Computed values

optB86b-vdW predicts that a 4-layer stack of InSe in AbbA BccB CaaC AccA stacking (site letters run upward through the stack, cations lowercase and anions uppercase) (remark: not checked against measurements) has an E_VBM − E_vac (top side) of -5.617 eV and a vacuum-aligned CBM (top-side vacuum reference) of -4.940 eV.